Calculated properties

r2SCAN+rVV10 gives Ti3SiC2 (0001)/InSe (0001) [P6_3/mmc] a shortest interatomic distance across the interface of 2.44 Å and an interface dipole barrier of -0.35 eV.